First-principles data

At the ensemble Monte Carlo (on r²SCAN's valleys corrected by HSE06) level, CaCd<sub>2</sub>As<sub>2</sub> (P-3m1) shows a mean velocity of electrons over their first 50 nm at 100 kV/cm of 4.23 10⁷ cm/s and a drift velocity of electrons at 100 kV/cm of 0.73 10⁷ cm/s. According to r²SCAN+rVV10, the (301) surface of KAlTe2 (I4/mcm) has a surface energy of 0.39 J/m². According to DFT-r2SCAN, InV2O5 (Cmcm) has a width of the clear window above the lowest plasmon of 0.00 eV, a width of the hyperbolic range of photon energy of 0.41 eV, a chroma C* of 6, a lightness L* of 44, a redness a* of -2 and a yellowness b* of -6. At the r²SCANh level, Cu<sub>2</sub>SnSeS<sub>2</sub> (Cmc2<sub>1</sub>) shows a volume of 21.0 Å³ per atom. At the r²SCAN+U level, Co2Mn3O8 (Pmn21) shows a free path beyond which half of the heat is carried at 300 K by the Boltzmann equation in r2SCAN+U of 80.3 nm and a share of the heat-carrying phonons' scattering that is by four-phonon collisions at 300 K by the Boltzmann equation in r2SCAN+U of 3.8 %. According to DFT-r2SCAN, o-Fe<sub>3</sub>B has a largest atomic moment of 2.67 μB, a magnetisation of 2.10 T, a size of the spin polarisation at Fermi level of 22 % and a lead of parallel spins over the best other order of 220 meV per magnetic atom. Experimentally, Fe3B (tetragonal, I-4) has a saturation magnetisation of 1.61 T (298 K). At the r²SCAN+rVV10 level, Cu2Ga2Se3S (C2) shows a lattice thermal conductivity along a at 300 K by the Boltzmann equation in r2SCAN of 7.72 W/(m K), a lattice thermal conductivity along b at 300 K by the Boltzmann equation in r2SCAN of 7.83 W/(m K), a lattice thermal conductivity along c at 300 K by the Boltzmann equation in r2SCAN of 7.18 W/(m K), a free path beyond which half of the heat is carried at 300 K by the Boltzmann equation in r2SCAN of 207.6 nm, a mean lattice thermal conductivity with one isotope of each element at 300 K by the Boltzmann equation in r2SCAN of 7.76 W/(m K) and a share of the heat-carrying phonons' scattering that is by four-phonon collisions at 300 K by the Boltzmann equation in r2SCAN of 12.8 %. According to first-order quasi-harmonic phonons in HSE06 (with r²SCAN's k-mesh correction), Ca<sub>6</sub>HfO<sub>8</sub> (Fm-3m) has a volume at 300 K with vibrations by HSE06 of 14.67 Å³ per atom and a share of the positive part of the expansion at 300 K that modes with a negative Grüneisen parameter cancel, by HSE06 of 0.00 %.